Relaxed structures from a DFT study of Ge on Si's site near the interface of SiO2 on Si0.75Ge0.25(001) strained to Si

They can include metastable forms and reference structures, such as a clean host or a free molecule. Learned potentials proposed many of the starting structures, and made any amorphous part.

A periodic cell (Ge21H6O69Si112, charge -2), relaxed in r2SCAN:
208
Lattice="10.8886 0 0 0 10.8886 0 0.5327 0.1803 30.2467" pbc="T T T"
O 2.839 8.209 0.119
O 8.353 2.722 0.222
Si 4.437 4.126 0.645
Si 1.684 7.121 0.6
Si 3.958 9.319 0.644
Si 1.329 1.298 0.724
Si 7.283 1.584 0.774
Si 9.465 3.782 0.846
Si 7.491 7.394 0.78
Si 9.171 9.115 0.76
Si 2.84 5.426 1.838
Si 5.604 8.214 1.945
Si 2.861 0.044 1.976
Si 8.358 5.529 1.972
Si 0.119 8.217 1.972
Si 5.715 2.787 2.06
Si 8.318 10.858 2.097
Si 0.069 2.609 2.174
Si 4.242 1.422 3.322
Si 1.535 4.072 3.304
Si 4.223 6.795 3.257
Si 1.502 9.561 3.347
Si 7.037 4.164 3.403
Si 9.726 6.822 3.378
Si 6.881 9.557 3.408
Si 9.629 1.294 3.525
Si 2.894 8.179 4.644
Si 2.902 2.772 4.692
Ge 0.157 5.404 4.748
Ge 5.55 5.455 4.736
Si 8.323 8.197 4.689
Si 8.33 2.77 4.776
Ge 0.142 10.828 4.836
Ge 5.524 10.911 4.781
Ge 1.548 1.411 6.146
Ge 1.558 6.838 6.124
Ge 6.973 6.858 6.142
Si 4.168 9.501 6.137
Ge 6.95 1.42 6.174
Si 4.207 4.084 6.15
Si 9.678 4.061 6.181
Si 9.624 9.479 6.182
Si 0.134 2.727 7.547
Si 5.551 2.761 7.539
Si 2.884 5.438 7.53
Si 8.317 5.425 7.51
Si 5.55 8.197 7.517
Si 11.008 8.151 7.513
Si 2.859 10.866 7.519
Si 8.306 10.879 7.531
Si 4.191 1.383 8.858
Si 9.643 1.375 8.896
Si 1.527 4.065 8.881
Si 6.964 4.08 8.881
Si 4.209 6.836 8.893
Si 9.654 6.798 8.867
Si 1.491 9.507 8.865
Si 6.931 9.531 8.881
Ge 11.003 5.396 10.249
Si 2.854 8.197 10.249
Si 8.299 8.158 10.2
Si 2.883 2.731 10.253
Si 8.306 2.743 10.265
Ge 5.568 5.426 10.268
Ge 10.988 10.843 10.269
Ge 5.525 10.902 10.251
Si 9.591 9.46 11.634
Ge 1.528 1.363 11.662
Ge 6.899 1.416 11.689
Si 4.214 4.054 11.679
Si 9.654 4.056 11.686
Ge 1.521 6.79 11.659
Ge 6.975 6.829 11.68
Si 4.157 9.563 11.666
Si 11.027 2.712 13.025
Si 2.907 5.409 13.048
Si 10.928 8.097 12.984
Si 5.541 8.229 12.974
Si 8.223 10.806 12.964
Si 5.519 2.769 13.14
Si 8.331 5.417 13.071
Si 2.853 10.889 13.113
Si 9.601 1.276 14.227
Si 4.256 6.875 14.347
Si 1.412 9.42 14.295
Si 1.55 4.043 14.389
Si 6.868 9.523 14.404
Si 4.167 1.415 14.54
Si 6.969 4.117 14.471
Si 9.637 6.796 14.471
Si 10.88 10.735 15.56
Si 8.362 2.635 15.67
Si 2.796 8.146 15.679
Ge 11.077 5.402 15.794
Ge 5.753 5.714 15.811
Si 8.261 8.215 15.77
Si 3.013 2.964 15.926
Ge 5.564 10.912 15.888
O 1.052 0.859 16.309
Si 10.055 3.609 16.954
Si 7.286 1.161 17.134
Si 4.197 4.592 17.068
Si 1.805 6.564 17.099
Si 3.949 9.594 17.08
Si 9.398 9.751 17.067
Si 0.791 2.004 17.42
O 2.3 2.616 17.436
Ge 6.929 7.161 17.455
O 3.018 5.597 17.645
O 8.354 10.901 17.645
H 3.025 10.502 17.817
H 9.611 3.963 18.317
O 6.81 2.024 18.45
O 5.006 3.984 18.356
O 1.105 7.218 18.427
O 9.978 8.968 18.402
Si 5.342 8.537 18.58
O 11.195 1.234 18.768
Si 6.309 3.413 19.11
Si 10.624 7.674 19.138
O 7.525 4.492 19.21
O 9.593 6.41 19.164
Si 8 6.056 19.343
O 5.953 9.82 19.445
O 4.763 7.513 19.75
Si 10.894 1.245 20.342
O 5.82 3.095 20.612
O 11.02 8.139 20.644
O 9.302 1.176 20.701
O 0.623 2.607 20.93
O 7.75 6.454 20.924
Si 5.632 10.392 20.924
O 4.621 0.763 20.96
O 0.674 10.784 20.963
O 3.223 2.945 21.213
Si 4.681 2.311 21.434
Si 4.568 7.658 21.351
O 1.585 4.965 21.624
Si 10.913 9.439 21.595
O 7.014 10.902 21.572
O 3.042 7.262 21.71
Si 8.573 0.258 21.83
Si 1.762 3.344 21.792
O 4.929 9.189 21.766
O 9.334 9.718 21.867
O 5.527 6.668 22.195
Si 7.054 6.17 22.362
Si 2.324 6.075 22.54
O 7.128 4.585 22.737
O 5.138 2.441 22.994
O 0.779 9.168 22.99
O 8.725 0.992 23.256
O 1.53 2.841 23.307
O 3.466 5.252 23.341
O 1.329 6.698 23.642
O 7.719 7.004 23.586
Ge 6.247 3.518 23.801
H 2.002 3.251 24.04
Si 0.672 8.076 24.174
O 10.026 7.776 24.495
Si 8.147 1.182 24.747
O 7.265 2.54 24.798
O 5.387 4.525 24.923
Si 3.916 5.18 24.884
Si 8.594 7.22 24.934
O 7.26 10.761 25.146
O 2.78 4.226 25.548
O 3.982 6.649 25.538
O 1.395 8.629 25.488
O 9.411 1.399 25.73
O 8.754 5.798 25.706
O 7.962 8.332 25.935
O 5.456 8.847 25.951
H 2.832 10.624 26.053
Si 6.912 9.547 26.175
O 0.792 2.716 26.388
Si 2.152 9.469 26.649
Si 4.54 7.692 26.652
Si 10.194 2.241 26.869
Si 2.068 3.589 26.859
O 9.361 3.604 27.173
Si 8.993 5.189 27.197
O 3.261 8.453 27.292
O 3.148 2.63 27.57
O 5.321 4.15 27.638
O 5.397 6.826 27.725
O 1.082 9.992 27.737
O 6.954 10.196 27.658
O 1.664 4.809 27.823
O 10.216 6.026 27.88
O 5.391 1.447 27.963
O 7.62 5.385 28.015
O 10.376 1.222 28.113
Si 4.601 2.825 28.258
Si 6.039 5.452 28.317
Si 6.179 0.246 28.739
Si 0.599 5.555 28.791
Si 11.052 10.796 28.809
O 9.949 9.781 29.418
O 1.392 6.767 29.501
O 5.128 10.204 29.537
H 7.731 7.329 29.591
O 7.245 0.969 29.699
O 4.459 3.131 29.836
O 10.918 4.477 29.833
O 5.79 5.376 29.915
H 2.376 2.446 29.996
O 1.041 0.368 30.07

A periodic cell (Ge21H6O69Si112, charge -1, net moment 1 μB), relaxed in r2SCAN:
208
Lattice="10.8886 0 0 0 10.8886 0 0.5327 0.1803 30.2467" pbc="T T T"
O 2.831 8.2 0.132
O 8.345 2.714 0.23
Si 4.429 4.119 0.632
Si 1.673 7.108 0.591
Si 3.953 9.314 0.633
Si 1.313 1.285 0.713
Si 9.162 9.109 0.749
Si 7.272 1.573 0.764
Si 9.46 3.778 0.834
Si 7.478 7.383 0.764
Si 2.833 5.418 1.833
Si 5.598 8.205 1.94
Si 2.852 0.04 1.969
Si 8.347 5.525 1.964
Si 0.113 8.208 1.964
Si 5.705 2.778 2.051
Si 8.309 10.853 2.093
Si 0.064 2.606 2.169
Si 4.235 1.413 3.319
Si 1.525 4.07 3.304
Si 4.218 6.783 3.252
Si 1.492 9.556 3.34
Si 7.025 4.156 3.395
Si 9.719 6.813 3.372
Si 6.872 9.552 3.404
Si 9.626 1.285 3.517
Si 2.888 8.174 4.642
Si 2.895 2.765 4.695
Ge 0.155 5.406 4.747
Ge 5.547 5.449 4.734
Si 8.316 8.191 4.693
Si 8.327 2.762 4.772
Ge 0.138 10.823 4.832
Ge 5.522 10.91 4.78
Ge 1.539 1.403 6.142
Si 4.204 4.08 6.148
Ge 1.553 6.836 6.121
Ge 6.964 6.848 6.137
Si 4.166 9.499 6.132
Ge 6.946 1.415 6.169
Si 9.676 4.059 6.174
Si 9.622 9.477 6.18
Si 0.135 2.726 7.545
Si 5.554 2.759 7.538
Si 2.882 5.442 7.529
Si 8.315 5.426 7.508
Si 5.551 8.195 7.515
Si 11.011 8.152 7.515
Si 2.857 10.869 7.518
Si 8.305 10.882 7.532
Si 4.192 1.382 8.858
Si 9.645 1.373 8.9
Si 1.526 4.067 8.88
Si 6.962 4.082 8.884
Si 4.211 6.833 8.895
Si 9.657 6.794 8.867
Si 1.489 9.51 8.87
Si 6.928 9.533 8.881
Si 8.302 8.16 10.203
Si 2.887 2.735 10.255
Si 8.307 2.745 10.273
Ge 5.575 5.433 10.274
Ge 11.007 5.399 10.253
Si 2.856 8.199 10.256
Ge 5.528 10.905 10.253
Ge 10.996 10.852 10.277
Si 9.597 9.467 11.633
Ge 1.535 1.369 11.665
Ge 6.897 1.416 11.688
Si 4.22 4.062 11.681
Si 9.659 4.061 11.69
Ge 1.52 6.791 11.659
Ge 6.98 6.832 11.682
Si 4.165 9.566 11.67
Si 11.038 2.717 13.033
Si 10.937 8.101 12.99
Si 5.553 8.234 12.981
Si 8.226 10.816 12.968
Si 5.531 2.775 13.145
Si 2.912 5.422 13.052
Si 8.337 5.426 13.078
Si 2.859 10.899 13.12
Si 9.607 1.283 14.232
Si 1.419 9.428 14.3
Si 1.556 4.054 14.397
Si 4.266 6.881 14.354
Si 6.876 9.53 14.412
Si 4.179 1.419 14.549
Si 6.976 4.126 14.479
Si 9.647 6.8 14.48
Si 10.892 10.746 15.57
Si 8.371 2.644 15.679
Si 2.805 8.154 15.684
Ge 11.087 5.411 15.805
Ge 5.764 5.724 15.82
Si 8.27 8.222 15.781
Si 3.022 2.971 15.937
Ge 5.576 10.919 15.897
O 1.063 0.88 16.3
Si 10.065 3.617 16.964
Si 7.297 1.169 17.143
Si 4.208 4.599 17.077
Si 1.815 6.574 17.109
Si 3.958 9.603 17.084
Si 9.41 9.758 17.078
Si 0.8 2.009 17.43
O 2.309 2.624 17.441
Ge 6.939 7.169 17.465
O 3.028 5.606 17.646
O 8.366 10.909 17.646
H 3.03 10.517 17.808
H 9.617 3.975 18.323
O 5.018 3.991 18.359
O 1.115 7.228 18.431
O 9.991 8.974 18.406
O 6.817 2.031 18.452
Si 5.346 8.545 18.588
O 11.197 1.224 18.762
Si 6.318 3.419 19.12
Si 10.634 7.68 19.149
O 7.535 4.498 19.206
O 9.602 6.417 19.162
Si 8.012 6.059 19.352
O 5.957 9.829 19.443
O 4.766 7.518 19.747
Si 10.9 1.246 20.343
O 5.828 3.099 20.617
O 9.308 1.18 20.699
O 11.028 8.145 20.652
O 0.632 2.615 20.908
O 7.757 6.456 20.927
Si 5.636 10.399 20.927
O 4.625 0.77 20.956
O 0.682 10.788 20.966
O 3.229 2.953 21.204
Si 4.683 2.317 21.436
Si 4.57 7.661 21.351
O 1.587 4.971 21.616
Si 10.919 9.446 21.604
O 7.019 10.907 21.569
O 3.043 7.266 21.707
Si 8.577 0.263 21.83
Si 1.766 3.35 21.78
O 4.933 9.193 21.762
O 9.339 9.723 21.868
O 5.529 6.668 22.189
Si 7.055 6.17 22.364
Si 2.325 6.078 22.536
O 7.129 4.586 22.738
O 5.137 2.444 22.996
O 0.78 9.173 23
O 8.725 0.997 23.256
O 1.527 2.839 23.292
O 3.467 5.253 23.337
O 1.331 6.7 23.64
O 7.718 7.008 23.586
Ge 6.247 3.52 23.803
H 2.004 3.242 24.025
Si 0.672 8.074 24.177
O 10.027 7.769 24.499
Si 8.14 1.18 24.745
O 7.262 2.539 24.803
O 5.386 4.528 24.925
Si 3.913 5.178 24.881
Si 8.594 7.218 24.934
O 7.252 10.758 25.14
O 2.779 4.217 25.542
O 3.97 6.643 25.543
O 1.393 8.621 25.496
O 9.401 1.388 25.736
O 8.746 5.794 25.706
O 7.961 8.329 25.936
O 5.452 8.839 25.946
H 2.823 10.627 26.06
Si 6.907 9.541 26.165
O 0.784 2.708 26.383
Si 4.534 7.689 26.649
Si 2.15 9.466 26.652
Si 2.061 3.582 26.847
Si 10.188 2.234 26.866
O 9.357 3.598 27.177
Si 8.984 5.181 27.192
O 3.262 8.454 27.298
O 3.137 2.623 27.569
O 5.311 4.145 27.638
O 5.391 6.824 27.726
O 1.08 9.982 27.749
O 6.947 10.189 27.652
O 1.657 4.801 27.814
O 10.203 6.021 27.884
O 5.383 1.442 27.963
O 7.614 5.376 28.018
O 10.374 1.219 28.117
Si 4.589 2.819 28.251
Si 6.032 5.447 28.309
Si 6.172 0.239 28.727
Si 0.592 5.546 28.778
Si 11.041 10.787 28.804
O 9.933 9.771 29.412
O 1.383 6.757 29.497
O 5.123 10.197 29.534
H 7.724 7.325 29.575
O 7.238 0.955 29.696
O 4.444 3.123 29.833
O 10.918 4.47 29.831
O 5.782 5.372 29.913
H 2.362 2.424 29.978
O 1.012 0.348 30.087

A periodic cell (Ge21H6O69Si112), relaxed in r2SCAN:
208
Lattice="10.8886 0 0 0 10.8886 0 0.5327 0.1803 30.2467" pbc="T T T"
O 2.823 8.189 0.143
O 8.337 2.705 0.236
Si 4.419 4.112 0.615
Si 1.662 7.095 0.579
Si 3.946 9.308 0.621
Si 1.297 1.272 0.699
Si 7.463 7.372 0.746
Si 9.151 9.101 0.737
Si 7.26 1.561 0.751
Si 9.454 3.775 0.82
Si 2.825 5.41 1.826
Si 5.592 8.196 1.932
Si 2.842 0.036 1.96
Si 5.694 2.769 2.039
Si 8.335 5.52 1.954
Si 0.106 8.2 1.954
Si 8.301 10.847 2.085
Si 0.059 2.604 2.161
Si 4.213 6.769 3.245
Si 4.228 1.403 3.313
Si 1.514 4.068 3.302
Si 1.481 9.551 3.33
Si 7.012 4.148 3.384
Si 9.711 6.803 3.364
Si 6.861 9.547 3.397
Si 9.624 1.276 3.506
Si 2.881 8.169 4.64
Si 2.887 2.759 4.697
Ge 0.153 5.408 4.746
Ge 5.544 5.444 4.73
Si 8.308 8.185 4.698
Si 8.323 2.755 4.767
Ge 0.136 10.819 4.828
Ge 5.52 10.91 4.777
Ge 1.53 1.395 6.137
Si 4.201 4.077 6.144
Ge 1.547 6.833 6.117
Ge 6.954 6.839 6.132
Si 4.164 9.499 6.127
Ge 6.942 1.41 6.164
Si 9.673 4.059 6.166
Si 9.62 9.476 6.178
Si 0.137 2.725 7.545
Si 5.559 2.757 7.539
Si 2.88 5.447 7.529
Si 8.313 5.429 7.508
Si 5.553 8.194 7.515
Si 11.015 8.153 7.52
Si 2.854 10.873 7.519
Si 8.303 10.886 7.535
Si 4.194 1.381 8.86
Si 9.648 1.371 8.906
Si 1.523 4.07 8.882
Si 6.959 4.085 8.89
Si 4.215 6.831 8.899
Si 9.661 6.791 8.87
Si 1.487 9.515 8.877
Si 6.925 9.535 8.882
Si 8.305 8.163 10.208
Si 2.891 2.74 10.259
Si 8.309 2.748 10.283
Ge 5.582 5.441 10.282
Ge 11.013 5.404 10.261
Si 2.859 8.202 10.265
Ge 5.533 10.91 10.259
Ge 11.005 10.862 10.287
Si 9.604 9.474 11.635
Ge 1.542 1.375 11.673
Ge 6.898 1.418 11.692
Si 4.226 4.069 11.685
Si 9.666 4.066 11.697
Ge 1.522 6.794 11.664
Ge 6.986 6.836 11.688
Si 4.173 9.569 11.675
Si 11.049 2.723 13.043
Si 10.946 8.107 12.998
Si 5.565 8.24 12.991
Si 8.231 10.827 12.975
Si 2.918 5.434 13.06
Si 8.345 5.436 13.088
Si 2.867 10.909 13.129
Si 5.542 2.782 13.152
Si 9.614 1.29 14.24
Si 1.427 9.435 14.308
Si 1.563 4.063 14.408
Si 4.276 6.888 14.363
Si 6.886 9.537 14.422
Si 6.984 4.135 14.49
Si 9.657 6.806 14.492
Si 4.19 1.424 14.559
Si 10.903 10.757 15.58
Si 8.381 2.654 15.689
Si 2.815 8.162 15.691
Ge 11.097 5.419 15.818
Ge 5.775 5.734 15.83
Si 8.281 8.229 15.792
Si 3.032 2.978 15.949
Ge 5.587 10.926 15.906
O 1.075 0.9 16.29
Si 10.075 3.624 16.975
Si 4.218 4.607 17.088
Si 1.825 6.585 17.12
Si 3.966 9.611 17.089
Si 9.423 9.767 17.09
Si 7.307 1.177 17.153
Si 0.809 2.012 17.44
O 2.318 2.63 17.448
Ge 6.95 7.176 17.474
O 3.038 5.614 17.649
O 8.377 10.918 17.648
H 3.035 10.531 17.801
H 9.624 3.986 18.331
O 5.03 3.999 18.363
O 1.124 7.239 18.436
O 10.001 8.98 18.412
O 6.824 2.038 18.455
Si 5.353 8.553 18.595
O 11.2 1.21 18.756
Si 6.328 3.425 19.13
O 7.546 4.503 19.202
O 9.612 6.424 19.162
Si 10.644 7.687 19.161
Si 8.025 6.061 19.362
O 5.962 9.839 19.44
O 4.771 7.522 19.744
Si 10.907 1.246 20.342
O 5.837 3.105 20.623
O 9.316 1.185 20.698
O 11.035 8.15 20.661
O 0.644 2.622 20.881
O 7.763 6.457 20.93
Si 5.64 10.406 20.928
O 4.63 0.776 20.953
O 0.69 10.793 20.97
O 3.237 2.964 21.198
Si 4.686 2.322 21.439
Si 4.573 7.666 21.352
O 1.59 4.978 21.604
Si 10.924 9.454 21.614
O 7.024 10.914 21.564
O 3.046 7.271 21.702
Si 8.582 0.27 21.831
Si 1.769 3.357 21.767
O 4.939 9.197 21.758
O 9.344 9.73 21.871
O 5.532 6.67 22.184
Si 7.056 6.17 22.367
Si 2.327 6.082 22.529
O 7.129 4.587 22.742
O 5.137 2.446 22.998
O 0.781 9.179 23.012
O 8.723 1.006 23.256
O 1.519 2.84 23.274
O 3.468 5.254 23.329
O 1.335 6.702 23.636
O 7.717 7.011 23.586
Ge 6.247 3.521 23.807
H 1.998 3.234 24.011
Si 0.674 8.071 24.18
O 10.031 7.758 24.504
Si 8.134 1.178 24.743
O 7.258 2.539 24.81
O 5.383 4.53 24.927
Si 3.908 5.175 24.874
Si 8.594 7.214 24.933
O 7.245 10.754 25.132
O 2.774 4.21 25.532
O 3.958 6.637 25.545
O 1.39 8.613 25.504
O 9.39 1.376 25.743
O 8.736 5.787 25.705
O 7.962 8.326 25.936
O 5.449 8.831 25.937
H 2.813 10.628 26.067
Si 6.903 9.534 26.152
O 0.776 2.7 26.377
Si 4.529 7.684 26.643
Si 2.148 9.46 26.654
Si 2.054 3.575 26.833
Si 10.181 2.227 26.862
O 9.353 3.591 27.183
Si 8.975 5.173 27.187
O 3.265 8.455 27.303
O 3.126 2.616 27.563
O 5.303 4.138 27.638
O 6.94 10.18 27.645
O 5.387 6.82 27.724
O 1.651 4.793 27.807
O 1.081 9.97 27.761
O 10.191 6.015 27.885
O 5.373 1.436 27.961
O 7.608 5.367 28.024
O 10.373 1.215 28.12
Si 4.577 2.813 28.241
Si 6.025 5.442 28.3
Si 6.165 0.229 28.712
Si 0.585 5.537 28.764
Si 11.029 10.777 28.798
O 9.915 9.76 29.405
O 1.374 6.747 29.492
O 5.117 10.19 29.529
H 7.713 7.319 29.557
O 7.23 0.94 29.69
O 4.429 3.115 29.828
O 10.919 4.463 29.828
O 5.772 5.367 29.908
H 2.347 2.398 29.954
O 0.98 0.327 30.105

A periodic cell (Ge21H6O69Si112), relaxed in HSE06:
208
Lattice="10.8886 0 0 0 10.8886 0 0.5327 0.1803 30.2467" pbc="T T T"
O 2.825 8.186 0.18
O 8.328 2.709 0.277
Si 4.421 4.122 0.635
Si 1.666 7.091 0.61
Si 1.295 1.263 0.721
Si 3.945 9.306 0.654
Si 7.255 1.562 0.778
Si 7.469 7.375 0.786
Si 9.157 9.105 0.766
Si 9.447 3.775 0.855
Si 2.831 5.415 1.855
Si 2.831 0.026 1.987
Si 8.331 5.52 1.989
Si 0.106 8.196 1.978
Si 5.593 8.196 1.96
Si 5.686 2.768 2.058
Si 8.298 10.848 2.108
Si 0.06 2.599 2.181
Si 4.219 1.401 3.329
Si 1.515 4.065 3.318
Si 4.213 6.773 3.271
Si 7.004 4.145 3.405
Si 9.71 6.804 3.387
Si 1.477 9.544 3.355
Si 6.861 9.548 3.417
Si 9.621 1.277 3.525
Si 2.884 2.758 4.713
Si 2.88 8.168 4.661
Si 8.306 8.186 4.714
Si 8.319 2.755 4.782
Ge 0.153 5.405 4.761
Ge 5.54 5.442 4.751
Ge 0.13 10.816 4.846
Ge 5.514 10.911 4.792
Ge 1.544 6.831 6.134
Ge 6.951 6.839 6.147
Si 4.16 9.499 6.142
Ge 1.526 1.395 6.152
Ge 6.937 1.409 6.178
Si 4.196 4.076 6.16
Si 9.67 4.058 6.179
Si 9.614 9.475 6.195
Si 5.554 2.757 7.549
Si 2.877 5.445 7.543
Si 8.311 5.428 7.518
Si 5.548 8.195 7.527
Si 11.009 8.152 7.53
Si 2.851 10.872 7.531
Si 8.298 10.885 7.546
Si 11.019 2.726 7.556
Si 4.189 1.381 8.866
Si 9.641 1.372 8.913
Si 1.518 4.069 8.89
Si 6.956 4.084 8.895
Si 4.209 6.833 8.907
Si 9.655 6.792 8.876
Si 1.482 9.514 8.882
Si 6.92 9.535 8.89
Si 8.3 8.163 10.21
Si 2.886 2.74 10.261
Si 8.303 2.748 10.287
Ge 5.578 5.441 10.284
Ge 11.008 5.406 10.265
Si 2.853 8.203 10.269
Ge 5.529 10.911 10.264
Ge 10.999 10.861 10.288
Si 9.597 9.474 11.635
Ge 1.537 1.374 11.672
Ge 6.892 1.419 11.698
Si 4.219 4.069 11.683
Si 9.657 4.067 11.695
Ge 1.516 6.796 11.67
Ge 6.979 6.837 11.689
Si 4.164 9.571 11.675
Si 11.041 2.724 13.035
Si 10.937 8.114 13
Si 5.554 8.242 12.986
Si 8.227 10.823 12.974
Si 2.915 5.433 13.057
Si 8.336 5.435 13.084
Si 2.861 10.908 13.128
Si 5.531 2.785 13.152
Si 9.612 1.291 14.231
Si 1.421 9.44 14.31
Si 1.555 4.061 14.395
Si 4.267 6.889 14.357
Si 6.874 9.536 14.414
Si 6.974 4.137 14.481
Si 9.643 6.81 14.482
Si 4.178 1.425 14.555
Si 10.892 10.76 15.575
Si 8.372 2.653 15.667
Si 2.81 8.162 15.686
Ge 11.09 5.421 15.793
Ge 5.767 5.739 15.823
Si 8.258 8.223 15.783
Si 3.013 2.978 15.939
Ge 5.578 10.924 15.896
O 1.05 0.887 16.318
Si 10.062 3.631 16.947
Si 7.3 1.181 17.135
Si 4.204 4.606 17.071
Si 1.815 6.581 17.105
Si 3.962 9.609 17.086
Si 9.403 9.762 17.067
Si 0.791 2.023 17.44
O 2.298 2.636 17.431
Ge 6.936 7.175 17.478
O 3.025 5.613 17.63
O 8.367 10.92 17.623
H 3.029 10.53 17.788
O 5.025 4 18.339
H 9.597 4.011 18.292
O 6.819 2.05 18.429
O 1.103 7.231 18.414
O 9.988 8.97 18.378
Si 5.341 8.557 18.603
O 11.18 1.265 18.776
Si 6.316 3.427 19.112
Si 10.631 7.691 19.142
O 7.532 4.504 19.198
O 9.598 6.43 19.166
Si 8.016 6.057 19.368
O 5.946 9.844 19.443
O 4.764 7.533 19.757
Si 10.893 1.274 20.36
O 5.813 3.104 20.599
O 11.033 8.175 20.63
O 9.305 1.208 20.723
O 4.617 0.78 20.948
O 0.629 2.638 20.919
O 7.761 6.44 20.937
Si 5.629 10.415 20.929
O 0.674 10.811 20.963
O 3.222 2.966 21.206
Si 4.673 2.325 21.428
Si 4.574 7.679 21.363
O 1.589 4.985 21.639
Si 10.911 9.466 21.592
O 7.014 10.922 21.559
O 3.053 7.271 21.716
Si 8.57 0.271 21.832
Si 1.766 3.365 21.793
O 4.928 9.211 21.764
O 9.329 9.732 21.838
O 5.546 6.702 22.199
Si 7.06 6.176 22.379
Si 2.327 6.096 22.551
O 7.099 4.598 22.76
O 5.136 2.449 22.98
O 0.755 9.188 22.992
O 8.714 0.968 23.274
O 1.531 2.841 23.298
O 3.462 5.273 23.359
O 1.333 6.731 23.644
O 7.745 7.002 23.593
Ge 6.228 3.516 23.809
H 1.988 3.249 24.037
Si 0.671 8.101 24.178
O 10.038 7.783 24.535
Si 8.125 1.175 24.754
O 7.249 2.532 24.791
O 5.35 4.489 24.943
Si 3.896 5.171 24.899
Si 8.603 7.227 24.948
O 7.233 10.765 25.169
O 1.404 8.67 25.48
O 2.746 4.227 25.554
O 3.975 6.626 25.575
O 9.382 1.396 25.746
O 8.753 5.809 25.732
O 7.952 8.337 25.939
O 5.444 8.83 25.972
H 2.83 10.653 26.119
Si 6.894 9.54 26.179
O 0.772 2.697 26.407
Si 4.524 7.682 26.67
Si 2.147 9.476 26.665
Si 10.171 2.23 26.874
Si 2.045 3.579 26.857
O 9.353 3.6 27.194
Si 8.978 5.182 27.208
O 3.248 8.448 27.306
O 3.132 2.633 27.577
O 5.318 4.138 27.665
O 6.924 10.183 27.672
O 1.637 4.784 27.839
O 5.375 6.821 27.758
O 1.066 9.966 27.767
O 10.191 6.012 27.921
O 5.363 1.441 28.004
O 7.608 5.381 28.034
O 10.353 1.203 28.119
Si 4.577 2.824 28.266
Si 6.028 5.447 28.324
Si 6.158 0.233 28.745
Si 0.581 5.532 28.799
Si 11.022 10.776 28.807
O 9.922 9.76 29.436
O 1.381 6.732 29.528
H 7.724 7.313 29.599
O 5.12 10.195 29.57
O 7.225 0.943 29.719
O 4.414 3.141 29.846
O 10.91 4.47 29.868
O 5.783 5.368 29.931
H 2.379 2.392 29.999
O 0.981 0.344 30.098
